rhombohedral Ca3Y5As4 (calcium yttrium arsenide) in R-3m by PBEsol => ΔH_f -1.02 eV per atom